DFT results

We ran harmonic transition-state theory on optB88-vdW//rev-vdW-DF2 on Hf(NH)Br3* → HfBr3* + NH* on Hf/N-terminated HfN(100) (remark: the same calculation in rev-vdW-DF2 missed its lab check on barriers; only an estimate, as no saddle converged) and found that its log10 kf(200 °C) in s⁻¹ is -12.8, its log10 kf(300 °C) in s⁻¹ is -8.4, its log10 kf(400 °C) in s⁻¹ is -5.3 and its log₁₀(k_−1/s⁻¹), reverse step, per site with θ = 1 for each reacting adsorbate, T = 300 °C is 10.1.
When the bond-breaking step CH3CH2I* → CH2CH2I* + H* on chlorine-precovered iridium (111), 7.8 Cl nm⁻² (1.03 nm² cell) is calculated with harmonic transition-state theory on optB88-vdW//rev-vdW-DF2 (remark: the same calculation in rev-vdW-DF2 missed its lab check on clean surfaces' barriers; the barrier may be too high, as the path starts above the reactants' lowest state; the layer rearranges into a higher form than its reference, and a lower one may exist; the search may have missed a lower arrangement of the layer), the log10 kf(200 °C) in s⁻¹ is -0.3, the log10 kf(300 °C) in s⁻¹ is 1.9, the log10 kf(400 °C) in s⁻¹ is 3.5, the log₁₀(k_−1/s⁻¹), reverse step, per site with θ = 1 for each reacting adsorbate, T = 300 °C is 11.0 and the log₁₀ of the reaction probability per gas-surface collision at 300 °C, without blocking by the layer is -10.7.
We ran harmonic transition-state theory on RPBE//rev-vdW-DF2 on the reaction Al(C2H5)3* → Al(C2H5)2* + C2H5* on Al-terminated D0₂₃-ZrAl3(110) (remark: it probably has a faster way to split; the saddle is mainly another motion than the bond's breaking; a reactant or product has no intact minimum; further bonds break past the saddle) and found that its log10 kf(200 °C) in s⁻¹ is 12.2, its log10 kf(300 °C) in s⁻¹ is 12.3, its log10 kf(400 °C) in s⁻¹ is 12.4 and its log10 of the reaction probability per incident gas molecule at 300 °C is -6.7.
When the reaction CH3OH* → CH2OH* + H* on Ru(10-15) precovered with 1.2 dmpd per nm² (1.69 nm² cell, dmpd: 2,4-dimethylpentadienyl) is calculated with harmonic transition-state theory on optB88-vdW//rev-vdW-DF2 (remark: the same calculation in rev-vdW-DF2 missed its lab check on clean surfaces' barriers), the log10 kf(200 °C) in s⁻¹ is 7.4, the log10 kf(300 °C) in s⁻¹ is 8.2, the log10 kf(400 °C) in s⁻¹ is 8.7 and the log₁₀(k_−1/s⁻¹), reverse step, per site with θ = 1 for each reacting adsorbate, T = 300 °C is 4.7.
We ran harmonic transition-state theory on RPBE//rev-vdW-DF2 on the reaction Rh(CH2CHCHCH2)(Cp)* → Rh(CH2CHCCH2)(Cp)* + H* on Rh(211) precovered with 7.3 CO per nm² (1.78 nm² cell) (remark: may be too fast, as any rise to the separated fragments isn't counted) and found that its log10 kf(200 °C) in s⁻¹ is 6.3, its log10 kf(300 °C) in s⁻¹ is 7.4, its log10 kf(400 °C) in s⁻¹ is 8.3 and its log₁₀ of the reaction probability per gas-surface collision at 300 °C, without blocking by the layer is -11.2.
When the reaction SiH2Cl2* → SiH2Cl* + Cl* on Ru/Si-terminated CsCl-type RuSi(110) precovered with 14.4 Si per nm² (0.97 nm² cell) is calculated with harmonic transition-state theory on RPBE//rev-vdW-DF2 (remark: the reactant is unbound in this method, so this means little), the log10 kf(200 °C) in s⁻¹ is -1.1, the log10 kf(300 °C) in s⁻¹ is 1.2 and the log10 kf(400 °C) in s⁻¹ is 2.8.
We ran harmonic transition-state theory on RPBE//rev-vdW-DF2 on the reaction AlH(CH3)2* + RuCl4* → AlH(CH3)2Cl* + RuCl3* on the Al/Ru-terminated RuAl(110) surface (remark: close to its periodic image, so may depend on the cell's size; the barrier may be too low, as DFT didn't follow the whole path) and found that its log10(kf/s⁻¹) at 200 °C, per site at unit coverages is -1.0, its log10(kf/s⁻¹) at 300 °C, per site at unit coverages is 1.4, its log10(kf/s⁻¹) at 400 °C, per site at unit coverages is 3.1 and its log₁₀(k_−1/s⁻¹), reverse step, per site with θ = 1 for each reacting adsorbate, T = 300 °C is 9.8.
When the reaction AlH3(N(CH3)3)* → AlH3* + N(CH3)3* on Mo(110) precovered with 2.9 (CH3)3CN per nm² (1.75 nm² cell) is calculated with harmonic transition-state theory on rev-vdW-DF2 (remark: this method missed its lab check on clean surfaces' barriers; it may split as it lands; only an estimate, as no saddle converged; may be too fast, as any rise to the separated fragments isn't counted), the log10 kf(200 °C) in s⁻¹ is 3.1, the log10 kf(300 °C) in s⁻¹ is 5.2 and the log10 kf(400 °C) in s⁻¹ is 6.7.
We ran harmonic transition-state theory on r²SCAN+rVV10//rev-vdW-DF2 on the splitting of an adsorbed N2H4 molecule into 2 NH2 adspecies on Pt(111) (remark: the same calculation in rev-vdW-DF2 missed its lab check on barriers; only an estimate, as no saddle converged) and found that its log10 kf(200 °C) in s⁻¹ is 6.6, its log10 kf(300 °C) in s⁻¹ is 7.6, its log10 kf(400 °C) in s⁻¹ is 8.3, its log₁₀(k_−1/s⁻¹), reverse step, per site with θ = 1 for each reacting adsorbate, T = 300 °C is 0.4 and its log10 of the reaction probability per incident gas molecule at 300 °C is 0.0.
We ran harmonic transition-state theory on optB88-vdW//rev-vdW-DF2 on the reaction Al(N(CH3)3)* → Al* + N(CH3)3* on Al-terminated Ni2Al3(10-11) (remark: the same calculation in rev-vdW-DF2 missed its lab check on barriers) and found that its log10 kf(200 °C) in s⁻¹ is 7.1, its log10 kf(300 °C) in s⁻¹ is 8.3, its log10 kf(400 °C) in s⁻¹ is 9.1 and its log₁₀(k_−1/s⁻¹), reverse step, per site with θ = 1 for each reacting adsorbate, T = 300 °C is 7.9.
We ran harmonic transition-state theory on RPBE//rev-vdW-DF2 on Cl transfer from adsorbed SiClI to the Ni/Si-terminated NiSi(010) surface (unit cell with b < a < c) to give SiI* and Cl* and found that its log10 kf(200 °C) in s⁻¹ is 6.1, its log10 kf(300 °C) in s⁻¹ is 7.3, its log10 kf(400 °C) in s⁻¹ is 8.1 and its log₁₀(k_−1/s⁻¹), reverse step, per site with θ = 1 for each reacting adsorbate, T = 300 °C is 4.6.
We ran harmonic transition-state theory on RPBE//rev-vdW-DF2 on N loss from adsorbed MoNBr2 to give MoBr2* and N* on β-Mo2N(001) with Mo/N termination (remark: a lower path, on which other bonds change too, may exist; a much lower path may exist) and found that its log10 kf(200 °C) in s⁻¹ is -3.3, its log10 kf(300 °C) in s⁻¹ is -0.4, its log10 kf(400 °C) in s⁻¹ is 1.6 and its log₁₀(k_−1/s⁻¹), reverse step, per site with θ = 1 for each reacting adsorbate, T = 300 °C is 0.2.
We ran harmonic transition-state theory on RPBE//rev-vdW-DF2 on the reaction CNH* → CN* + H* on Al/Cu-terminated θ-CuAl2(101) (remark: a much lower path may exist) and found that its log10 kf(200 °C) in s⁻¹ is 6.4, its log10 kf(300 °C) in s⁻¹ is 7.8, its log10 kf(400 °C) in s⁻¹ is 8.9 and its log₁₀(k_−1/s⁻¹), reverse step, per site with θ = 1 for each reacting adsorbate, T = 300 °C is 3.3.
When CHCHC* → CHC* + CH* on Si/Ti-terminated Ti5Si3(0001) is calculated with harmonic transition-state theory on r²SCAN+rVV10//rev-vdW-DF2 (remark: the same calculation in rev-vdW-DF2 missed its lab check on barriers; run without spin, with rev-vdW-DF2's change with spin added; the program warned about an electronic state), the log10 kf(200 °C) in s⁻¹ is -0.1, the log10 kf(300 °C) in s⁻¹ is 2.2, the log10 kf(400 °C) in s⁻¹ is 3.8 and the log₁₀(k_−1/s⁻¹), reverse step, per site with θ = 1 for each reacting adsorbate, T = 300 °C is -7.5.
When the reaction Rh(CO)* → Rh* + CO* on Si-terminated MnP-type RhSi(011) (axes b < a < c) precovered with 15.2 Si per nm² (1.58 nm² cell) is calculated with harmonic transition-state theory on rev-vdW-DF2 (remark: this method missed its lab check on clean surfaces' barriers; the surface itself rearranges), the log10 kf(200 °C) in s⁻¹ is 0.7, the log10 kf(300 °C) in s⁻¹ is 2.7 and the log10 kf(400 °C) in s⁻¹ is 4.1.
We ran harmonic transition-state theory on optB88-vdW//rev-vdW-DF2 on CHCHCHCHCH* → CHCHCH* + C2H2* on Al-terminated NiAl(100) (remark: the same calculation in rev-vdW-DF2 missed its lab check on barriers) and found that its log10 kf(200 °C) in s⁻¹ is 6.7, its log10 kf(300 °C) in s⁻¹ is 7.9, its log10 kf(400 °C) in s⁻¹ is 8.8 and its log₁₀(k_−1/s⁻¹), reverse step, per site with θ = 1 for each reacting adsorbate, T = 300 °C is -0.5.
We ran harmonic transition-state theory on r²SCAN+rVV10//rev-vdW-DF2 on SiH2I2* → SiHI2* + H* on Cl-precovered, Si-terminated NiSi2(111) (8.7 Cl/nm²) (1.15 nm² cell) (remark: the same calculation in rev-vdW-DF2 missed its lab check on clean surfaces' barriers; the surface itself rearranges; the layer rearranges into a higher form than its reference, and a lower one may exist) and found that its log10 kf(200 °C) in s⁻¹ is -10.7, its log10 kf(300 °C) in s⁻¹ is -6.5, its log10 kf(400 °C) in s⁻¹ is -3.7 and its log₁₀ of the reaction probability per gas-surface collision at 300 °C, without blocking by the layer is -20.4.
We ran harmonic transition-state theory on RPBE//rev-vdW-DF2 on CH3CCHCCH2* → CH2CCHC* + CH3* on Co/Si-terminated CoSi2(110) and found that its log10 kf(200 °C) in s⁻¹ is -4.9, its log10 kf(300 °C) in s⁻¹ is -1.7, its log10 kf(400 °C) in s⁻¹ is 0.6 and its log₁₀(k_−1/s⁻¹), reverse step, per site with θ = 1 for each reacting adsorbate, T = 300 °C is 4.9.
We ran harmonic transition-state theory on rev-vdW-DF2 on the reaction Ti(CH3)Cl3* → Ti(CH3)Cl2* + Cl* on Si/Ti-terminated C54-TiSi2(131) (axes a < b < c) (remark: this method missed its lab check on barriers; the barrier may be too low, as DFT didn't follow the whole path; it probably has a faster way to split) and found that its log10 kf(200 °C) in s⁻¹ is 11.1, its log10 kf(300 °C) in s⁻¹ is 11.4, its log10 kf(400 °C) in s⁻¹ is 11.6, its log₁₀(k_−1/s⁻¹), reverse step, per site with θ = 1 for each reacting adsorbate, T = 300 °C is 2.1 and its log10 of the reaction probability per incident gas molecule at 300 °C is 0.0.
We ran harmonic transition-state theory on optB88-vdW//rev-vdW-DF2 on the reaction AlCl* + H* → Al* + HCl* on Al/Cu-terminated η2-CuAl(001) (axes b < c < a) (remark: the same calculation in rev-vdW-DF2 missed its lab check on barriers) and found that its log10(kf/s⁻¹) at 200 °C, per site at unit coverages is -6.8, its log10(kf/s⁻¹) at 300 °C, per site at unit coverages is -3.3, its log10(kf/s⁻¹) at 400 °C, per site at unit coverages is -0.8 and its log₁₀(k_−1/s⁻¹), reverse step, per site with θ = 1 for each reacting adsorbate, T = 300 °C is 10.5.
When the reaction Rh(acac)3* → Rh(CH3C(O)CC(CH3)O)(acac)2* + H* on Al/Rh-terminated RhAl(110) (acac: acetylacetonate) is calculated with harmonic transition-state theory on RPBE//rev-vdW-DF2 (remark: the barrier may be far too high, as the path may not begin at the reactant's lowest pose; the reactant is unbound in this method, so this means little), the log10 kf(200 °C) in s⁻¹ is 1.4, the log10 kf(300 °C) in s⁻¹ is 3.5 and the log10 kf(400 °C) in s⁻¹ is 5.0.
When the reaction HCHO* → HCO* + H* on N-terminated ε-TaN(10-11) is calculated with harmonic transition-state theory on rev-vdW-DF2 (remark: this method missed its lab check on barriers), the log10 kf(200 °C) in s⁻¹ is 7.3, the log10 kf(300 °C) in s⁻¹ is 8.3, the log10 kf(400 °C) in s⁻¹ is 9.0, the log₁₀(k_−1/s⁻¹), reverse step, per site with θ = 1 for each reacting adsorbate, T = 300 °C is 1.5 and the log10 of the reaction probability per incident gas molecule at 300 °C is 0.0.
We ran harmonic transition-state theory on rev-vdW-DF2 on the splitting of an adsorbed C2H6 molecule into 2 CH3 adspecies on W(110) (remark: this method missed its lab check on barriers; only an estimate, as no saddle converged) and found that its log10 kf(200 °C) in s⁻¹ is 0.5, its log10 kf(300 °C) in s⁻¹ is 2.7, its log10 kf(400 °C) in s⁻¹ is 4.3, its log₁₀(k_−1/s⁻¹), reverse step, per site with θ = 1 for each reacting adsorbate, T = 300 °C is -5.1 and its log10 of the reaction probability per incident gas molecule at 300 °C is -9.4.
We ran harmonic transition-state theory on rev-vdW-DF2 on the reaction NbF5* → NbF4* + F* on Si-terminated NbSi2(10-12) precovered with 6.5 CH3 per nm² (1.53 nm² cell) (remark: this method missed its lab check on clean surfaces' barriers; the surface itself rearranges; an adsorbed state may be short-lived; the layer rearranges into a higher form than its reference, and a lower one may exist; may include a further rebuilding of the surface; only an estimate, as no saddle converged; may be too fast, as any rise to the separated fragments isn't counted) and found that its log10 kf(200 °C) in s⁻¹ is -1.6, its log10 kf(300 °C) in s⁻¹ is 0.3 and its log10 kf(400 °C) in s⁻¹ is 1.7.
We ran harmonic transition-state theory on r²SCAN+rVV10//rev-vdW-DF2 on the surface reaction SiH2I2* → SiHI2* + H* over PtSi(011), Si-terminated, axes b < a < c, with a preadsorbed Si density of 15.8 per nm² (1.58 nm² cell) (remark: the same calculation in rev-vdW-DF2 missed its lab check on clean surfaces' barriers; the search may have missed a lower arrangement of the layer) and found that its log10 kf(200 °C) in s⁻¹ is 7.9, its log10 kf(300 °C) in s⁻¹ is 8.7, its log10 kf(400 °C) in s⁻¹ is 9.3 and its log10 of the reaction probability per incident gas molecule at 300 °C is -3.0.
We ran harmonic transition-state theory on rev-vdW-DF2 on the reaction Sc(Me-amd)Cp2* → ScCp2* + Me-amd* on Al/Sc-terminated Al3Sc(111) precovered with 2.0 Me-amd per nm² (2.03 nm² cell, Me-amd: N,N'-dimethylacetamidinate) (remark: this method missed its lab check on clean surfaces' barriers; may be too fast, as any rise to the separated fragments isn't counted) and found that its log10 kf(200 °C) in s⁻¹ is -17.1, its log10 kf(300 °C) in s⁻¹ is -12.5, its log10 kf(400 °C) in s⁻¹ is -9.3 and its log₁₀ of the reaction probability per gas-surface collision at 300 °C, without blocking by the layer is -24.4.
When dissociation of adsorbed SiI2N(CH3)2 into adsorbed N(CH3)2 and SiI2 on the (110) surface of tetragonal MoSi2, Mo/Si-terminated is calculated with harmonic transition-state theory on optB88-vdW//rev-vdW-DF2 (remark: the same calculation in rev-vdW-DF2 missed its lab check on barriers; an adsorbate has partly split; the barrier may be far too high, as the path may not begin at the reactant's lowest pose), the log10 kf(200 °C) in s⁻¹ is -0.2, the log10 kf(300 °C) in s⁻¹ is 2.0 and the log10 kf(400 °C) in s⁻¹ is 3.5.